Simulation summary

Formula	Symmetry	Functional	Total magnetic moment per atom [μB per atom]
Ba3Hf3Ge2S11	P-1, no. 2	r2SCAN+rVV10	0.00
cesium aluminum molybdate	P-3m1, no. 164	DFT-HSE06	0.00
HfPd	Pm-3m, no. 221	DFT-r2SCAN	0.00
NaZnBi	P4/nmm, no. 129	r2SCAN+rVV10	0.00
Mg2TiSiO6	R-3, no. 148	DFT-HSE06	0.00
dicalcium nitride	R-3m, no. 166	DFT-r2SCAN	0.00
Ti2AuN MAX phase	-	DFT-r2SCAN	0.00
cubic K2LiAlF6	Fm-3m, no. 225	r2SCAN+rVV10	0.00